Pb3Sn2TiO9 (Pm), +1.6% biaxial strain in the (001) plane, other dimensions held
functional: AM05
mean electron mass: 0.43 electron masses

Mg4GeSiO8 (F-43m)
functional: PBE
mean electron mass: 0.34 electron masses

PbGeTi2O6 (P4/mmm)
functional: PBE+U
mean electron mass: 0.28 electron masses

monoclinic Mo₂W₂SSe₇ (#6), biaxially strained by +1.5% in the (001) plane
functional: r2SCAN+D3(BJ)
mean electron mass: 0.72 electron masses

corundum-type Cr₂O₃
functional: r2SCAN
remark: doubtful
mean electron mass: 2.43 electron masses

MgBa2TeO6 (Fm-3m)
functional: r2SCAN
mean electron mass: 0.37 electron masses

thorutite (Ti₂ThO₆)
functional: r2SCAN
remark: doubtful
mean electron mass: 1.92 electron masses

orthorhombic Cu₂CdZnF₈ (#67)
functional: PBE+U
remark: doubtful
mean electron mass: 3.81 electron masses

WSSe, free-standing 2D crystal
functional: r2SCAN
mean electron mass: 0.33 electron masses

monoclinic Ga₃In₂AlN₆ (#8), +0.5% strain applied along the [100] axis
functional: GLLB-SC
mean electron mass: 0.16 electron masses

rhombohedral ScYB₂O₆ (#148), biaxially strained by +2% in the (0001) plane
functional: r2SCAN
mean electron mass: 1.61 electron masses

tetragonal AlGa₂ScN₄ (#111), biaxially strained by -1% in the (001) plane
functional: PBE
mean electron mass: 0.29 electron masses